{"compound": "Ca5Ge2N6", "space_group": "C2/c", "method": "r²SCAN shifted to the HSE06 gap", "refractive index at long wavelengths": 2.22, "electronic permittivity": 4.92, "refractive index at 589 nm": 2.31, "birefringence at long wavelengths": 0.038, "birefringence at 589 nm": 0.051, "Abbe number": 17}